{"compound": "the aqueous cleavage of the Si-N bond of SiF3-N(SiH3)2 (a cluster model of silicon nitride) by HF2⁻ with NH4⁺", "system": "3 further explicit waters, etchant at 1 mol/L, its parts already together, associative path", "method": "r2SCAN-D4/SMD//B3LYP-D4", "remark": "this method missed its lab check; in ωB97M-V/SMD it lies below a neighboring minimum, so is no barrier from that side", "Gibbs energy of the first transition state relative to the separated reactants (Si-F forms, 25 °C) [kJ/mol]": 28.8}
{"compound": "Al-terminated θ-CuAl2(110) / one sheet of graphene / Al-terminated θ-CuAl2(110) junction", "system": "listed from the bottom up, matched at 1:4:1 surface cells, strained by up to 1.3%, each crystal's close-packed rows turned from the last one's by 28° then 28°, taking the sheet's zigzag rows", "method": "r2SCAN + Landauer transport", "remark": "this method missed its lab check on sharp joins of pure metals; an idealized interface; may not be converged", "specific resistance [fΩ m²]": 33.1, "mean electron reflection probability [%]": 96.8, "Landauer conductance per area [×10¹⁵ S/m²]": 0.02919}
{"compound": "gas-phase reaction H2O + SiH(NH2)3 → H2 + Si(OH)(NH2)3", "system": "second reactant: a molecular model of a hydride on nitride; surface modeled: silicon nitride", "method": "ωB97X-D3(BJ)", "reaction entropy at 298 K and 1 bar [J/(mol K)]": -28.8, "zero-point contribution to the reaction enthalpy [kJ/mol]": -12.8}
{"compound": "reaction RuCp2(g) + 1/3 Si3H8(g) → RuSi(s) + 2 CpH(g) + 1/3 H2(g)", "method": "r2SCAN+rVV10//rev-vdW-DF2", "remark": "this method missed its lab check, putting depositions too far uphill", "electronic reaction energy [eV]": -1.40, "reaction free energy with each gas at 1 bar (200 °C) [eV]": -2.07, "reaction free energy with each gas at 1 bar (300 °C) [eV]": -2.23, "reaction free energy with each gas at 1 bar (400 °C) [eV]": -2.37}
{"compound": "ion-pair production in the gas phase (e + Rh(O₂CH)₂ → Rh(O₂CH)⁺ + O₂CH⁻ + e)", "method": "ωB97M-V//ωB97X-D3(BJ)", "remark": "not checked against measurements", "thermochemical threshold energy at 0 K [eV]": 8.82}
{"compound": "a-In–Ga–Zn–O with cation ratio In:Ga:Zn = 3:1:2", "system": "O atom (bonded to 1 In, 1 Ga and 1 Zn; to 1 In, 2 Ga and 1 Zn without the defect; 2.74 Å from the defect) at an O vacancy (charge +2; the missing O was bonded to 2 In and 1 Zn; nearest metals Zn at 2.0 Å, In at 2.3 Å, In at 2.6 Å, Ga at 3.2 Å and Zn at 3.3 Å)", "method": "HSE06 on r2SCAN geometries", "remark": "such values missed their lab check; a learned potential made the glass", "quadrupole coupling C_Q of ¹⁷O [MHz]": 4.36}
{"compound": "gas-phase ion-pair formation e⁻ + Sn(NHMe)4 → Sn(NHMe)3⁻ + NHMe⁺ (rearranged) + e⁻", "method": "B2GP-PLYP-D3(BJ)//ωB97X-D3(BJ)", "remark": "not checked against measurements", "thermochemical threshold energy at 0 K [eV]": 6.67}
{"compound": "a-In–Ga–Zn–O with cation ratio In:Ga:Zn = 2:2:1", "system": "O atom (bonded to 2 In and 1 Ga at 1.84 to 2.13 Å), defect-free, quenched sample 7", "method": "HSE06 on r2SCAN geometries", "remark": "such values missed their lab check; a learned potential made the glass", "quadrupole coupling C_Q of ¹⁷O [MHz]": 6.26}
{"compound": "H-terminated Si(111) except at the reaction site", "system": "reaction SiH3Cl(g) → SiH3* + Cl* (dissociative adsorption) at two neighbouring top atoms (bare Si and bare Si), 1.15 nm² cell", "method": "r2SCAN+rVV10", "remark": "this method missed its lab check on barriers", "activation barrier (from the adsorbed state) [eV]": 0.18, "transition-state energy (relative to the separated reactants) [eV]": -0.08, "reverse barrier [eV]": 2.52, "overall barrier (largest rise from any state to a later one) [eV]": 0.18}
{"compound": "amorphous SiO2 with 4.1 OH per nm²", "system": "etch step (*O)3SiF + COF2(g) → (*O)2SiF2 + *OCOF (COF2 breaking the Si-O back bond), at the Si that starts bonded to F at 1.58, O at 1.60, O at 1.61 and O at 1.63 Å, whose 1.63 Å bond breaks, 1.45 nm² cell", "method": "r2SCAN+rVV10", "remark": "this method missed its lab check on barriers; one patch of a glass that a learned potential made; one site of one small amorphous model; the reference surface relaxed to a lower form; the surface is metastable, as it has a lower form", "activation barrier (from the adsorbed state) [eV]": 1.86, "transition-state energy (relative to the separated reactants) [eV]": 1.35, "reverse barrier [eV]": 3.11, "overall barrier (largest rise from any state to a later one) [eV]": 1.86}
{"compound": "Ca1 In4 Ir1", "space_group": "Pmma, no. 51", "system": "r2SCAN structure, axes b < c < a", "method": "LAK", "product ρλ of resistivity and mean free path (constant mean free path, along a) [×10⁻¹⁶ Ω m²]": 39.2, "product ρλ of resistivity and mean free path (constant mean free path, along b) [×10⁻¹⁶ Ω m²]": 20.9, "product ρλ of resistivity and mean free path (constant mean free path, along c) [×10⁻¹⁶ Ω m²]": 37.4, "product ρλ of resistivity and mean free path (constant mean free path, from the conductivity's mean over directions) [×10⁻¹⁶ Ω m²]": 30.0}
{"compound": "initially bare Si0.5Ge0.5(100), with buckled dimers (p(2×2)), after adsorbing 8.2 Br per nm²", "system": "reaction HBr(g) → Br(surface) + 1/2 H2(g), 1.23 nm² cell", "method": "r2SCAN+rVV10", "remark": "this method missed its lab check on metals; a rebuilt layer, which a real surface needn't reach; one random arrangement of the alloy", "mean reaction energy (from zero up to this coverage) [eV]": -1.38}
{"compound": "amorphous InGaZnO₄ quenched at 270 K/ps", "system": "In atom (with a share of the trapped electrons; neighbours O at 2.16, 2.19 and 2.19 Å; nearest metal In at 2.85 Å; 2.6 Å from the defect) at interstitial H (charge -1; as a hydroxyl; nearest metals Ga at 2.2 Å, In at 2.6 Å, In at 2.6 Å, Zn at 2.9 Å and In at 3.4 Å)", "method": "DFT (r2SCAN)", "remark": "such values missed their lab check, which had only other elements; a learned potential made the glass; it may ionize in a larger cell; metals trap two of the electrons, and in HSE06 such forms are almost never as stable as charge +1", "quadrupole coupling C_Q of ¹¹⁵In [MHz]": 261, "field-gradient asymmetry η": 0.60}
{"compound": "the reaction H2O* + I* → HI* + OH* on Al-terminated Al3Ti(110)", "method": "optB88-vdW//rev-vdW-DF2", "remark": "the same calculation in rev-vdW-DF2 missed its lab check; a lower minimum lies just before the saddle", "activation barrier from the separately adsorbed reactants [eV]": 0.58}
{"compound": "Ga1 N1", "space_group": "P6₃mc, no. 186", "system": "ordered substitutional alloy with In occupying 1/4 of the Ga sites, wurtzite structure, neutral Ga3InN4 cell of symmetry P3m1, In fills whole (0001) planes, in tension along [0001], other stresses relaxed", "method": "DFT-PBEsol", "remark": "not checked against measurements; earlier instabilities weren't tested", "ideal tensile strength (first peak of the true stress) [GPa]": 31.1, "engineering tensile strain at the peak stress [%]": 14.3, "change in the ideal tensile strength from the pure host's [%]": -7.3}
{"compound": "pre-reactive complex for the oxidative addition reaction NiCl₂ + NH₃ → NiH(NH₂)Cl₂ in the gas phase", "system": "triplet", "method": "ωB97X-D3(BJ)", "entropy at 298 K and 1 bar relative to the separated reactants [J/(mol K)]": -111.2, "total Hirshfeld charge on the first reactant's atoms [e]": -0.29, "net spin population on the first reactant's atoms": 1.92}
{"compound": "gas-phase dissociative electron attachment e⁻ + AsH2(OMe) → AsH2 + OCH3⁻", "method": "PBE0-D3(BJ)//ωB97X-D3(BJ)", "remark": "not checked against measurements", "thermochemical threshold energy at 0 K [eV]": 1.28}
{"compound": "elementary step CHNH* + * → CNH* + H* on Ni(111)", "method": "harmonic transition-state theory on optB88-vdW//rev-vdW-DF2", "remark": "the same calculation in rev-vdW-DF2 missed its lab check on barriers", "log10 of the forward rate constant in s⁻¹ (200 °C)": 6.6, "log10 of the forward rate constant in s⁻¹ (300 °C)": 7.9, "log10 of the forward rate constant in s⁻¹ (400 °C)": 8.8, "log10 of the backward rate constant in s⁻¹ (300 °C, per site at unit coverages)": 3.8}
{"compound": "reaction Mo(PhEt)2* → Mo(cyclo[C(CHCH3)CHCHCHCHCH])(PhEt)* + H* on Mo(110) precovered with 4.6 H per nm²", "system": "1.75 nm² cell, PhEt: ethylbenzene", "method": "r2SCAN+rVV10//rev-vdW-DF2", "remark": "the same calculation in rev-vdW-DF2 missed its lab check on clean surfaces' barriers", "activation barrier from the adsorbed reactant [eV]": 0.23, "energy of the transition state less that on the clean surface, both relative to the gas [eV]": 0.10}
{"compound": "substitutional Co on Al sites at the Σ3 (111)[11̄0] STGB in CsCl-structured RuAl", "system": "6.49 solute atoms per nm²", "method": "DFT (LDA)", "magnetic moment of the Co solute [μB]": 1.31}
{"compound": "a shorted capacitor of polar (Pca21) Hf0.5Zr0.5O2 (111) between Ru(0001) electrodes", "system": "6 cation planes thick, ordered alloy, hcp Ru strained to fit the film, abrupt single-domain model, polarization counted from cubic fluorite, with W in place of all the outermost cations and 1 O added for each outermost cation at its top interface, polarized away from the top interface", "method": "TASK on r2SCAN+rVV10 geometries", "remark": "not checked against measurements; the film became distorted at an interface", "shift of the top interface's electron barrier from the stoichiometric interface's [eV]": 0.02}
{"compound": "polar orthorhombic ZrO₂ (space group 29) with cation-site La at 6.25% and compensating O vacancies on 1.56% of the O sublattice", "system": "stress-free, one quasi-random Zr30La2O63 cell, uniform polarization reversal through the tetragonal structure", "method": "HSE06 on r2SCAN+rVV10 geometries", "remark": "not checked against measurements", "switching barrier [meV per formula unit]": 44.4}
{"compound": "α-Al₂O₃", "system": "defect pair of interstitial hydrogen and interstitial hydrogen (Hᵢ–Hᵢ), charge +1, spin 1/2, about C1 symmetry, nucleus: O with 4 Al at 1.86 to 2.00 Å and 2 H at 1.99 to 2.12 Å, 2.12 Å from the atom with the most spin", "method": "PBEsol on HSE06 geometries", "remark": "this charge is never the stable one", "isotropic ¹⁷O hyperfine coupling a [MHz]": -25.7, "axial ¹⁷O hyperfine coupling b (A∥ = a + 2b) [MHz]": -9.67, "quadrupole coupling eQVzz/h of ¹⁷O [MHz]": 1.90, "net spin on the atom (in its Voronoi cell) [electrons]": 0.056}
{"compound": "stannite Cu₂ZnGeTe₄", "system": "r2SCAN structure", "method": "r2SCAN + Boltzmann transport with a constant relaxation time", "remark": "this method missed its lab check on Hall coefficients for a constant mean free path; without dispersion, so weakly bound layers or chains may lie too far apart; its Fermi surface is small, so slight doping could change this greatly; it has a gap, or nearly one, in some functional, so may be no metal; a component's sign depends on the scattering that is assumed", "ordinary weak-field Hall coefficient at 295 K (negative if electron-like) (field along a) [×10⁻¹⁰ m³/C]": -578, "ordinary weak-field Hall coefficient at 295 K (negative if electron-like) (field along c) [×10⁻¹⁰ m³/C]": -853, "ordinary weak-field Hall coefficient at 295 K (negative if electron-like) (averaged over directions) [×10⁻¹⁰ m³/C]": -670}
{"compound": "cubic Y2O3", "space_group": "Ia-3", "system": "interstitial F", "method": "DD-RSH-CAM", "remark": "the guest may have taken a host atom's site", "distance from the F atom to its nearest neighbour, Y (charge +1) [Å]": 2.31}
{"compound": "gaseous TiOF⁻", "system": "triplet, anion of: fluorooxotitanium", "method": "ωB97X-D3(BJ)", "remark": "a ground state's spin is unsure", "harmonic wavenumber (mode 1 of 3 in ascending order) [cm-1]": 192, "harmonic wavenumber (mode 2 of 3 in ascending order) [cm-1]": 554, "harmonic wavenumber (mode 3 of 3 in ascending order) [cm-1]": 959}
{"compound": "single adatom of Cu on Ta(110) with one quarter of its top-layer sites taken by Zr", "method": "transition-state theory on PBEsol with r2SCAN+rVV10's prefactor", "remark": "not checked against measurements; the added element's arrangement is assumed", "rate per path of hopping in the easiest direction (25 °C) [s⁻¹]": 5.0, "rate per path of hopping in the easiest direction (100 °C) [s⁻¹]": 1100, "rate per path of hopping in the easiest direction (250 °C) [s⁻¹]": 530000, "rate per path of hopping in the easiest direction (400 °C) [s⁻¹]": 1.6e+07}
{"compound": "diffusion of the Ni self-interstitial along the (110) twin boundary in MnP-type NiSi", "method": "RPBE", "remark": "not checked against measurements; a path might leave an antisite behind", "migration barrier (along [1-10]) [eV]": 1.18, "migration barrier in the easiest direction minus the bulk's [eV]": -0.76, "migration barrier in the easiest direction minus the bulk's, plus the segregation energy [eV]": -0.85}
{"compound": "aqueous cleavage of the Si-O bond of Si(OH)-O at a corner of the prism Si6O9, on the edge between its two triangles, whose other corners bear H (a cluster model of SiO2) by water (helped by H3PO4)", "system": "3 further explicit waters, etchant at 1 mol/L, associative path", "method": "ωB97M-V/SMD//B3LYP-D4", "remark": "this method missed its lab check", "Gibbs energy of the product complex relative to the separated reactants (25 °C) [kJ/mol]": 42.4}
{"compound": "bare (111) surface of Cu₂O", "system": "ordered monolayer of the thiol C8H18S (R-SH → RS* + H*, R = octyl, H* on a surface anion), 4.84 molecules per nm², 3 per cell", "method": "r2SCAN+rVV10 on rev-vdW-DF2 geometries", "remark": "this kind of calculation missed its lab check; such changes were mostly too negative; a non-stoichiometric surface may be more stable; the molecules pull a cation off the surface, and may etch it", "change in work function on coating (the step in the vacuum level, with no band bending) [eV]": -1.60}
{"compound": "wurtzite Al0.67Sc0.33N with Y on 8.33% of the cation sites", "system": "(0001) film at +2% biaxial strain, one quasi-random Al28Sc16Y4N48 cell", "method": "r2SCAN+rVV10", "effective coordination number of N": 3.7, "mean bond length of N [Å]": 1.987}
{"compound": "an isolated pair of neutral Se and Sn atoms", "system": "lowest electronic state found, spin-unrestricted", "method": "scalar-relativistic r2SCAN", "expectation value of S² (0.3 Å apart)": 2.00, "expectation value of S² (0.35 Å apart)": 0.00, "expectation value of S² (0.4 Å apart)": 2.00, "expectation value of S² (0.45 Å apart)": 6.00, "expectation value of S² (0.5 Å apart)": 1.01, "expectation value of S² (0.6 Å apart)": 2.01}